Calculated properties

According to r2SCAN+rVV10, orthorhombic NaMgF3 (001) on top of orthorhombic Si2N2O (110) has an ideal work of separation of 1.06 J/m2, a shortest film–substrate distance of 1.66 Å and an interfacial dipole of -0.99 eV.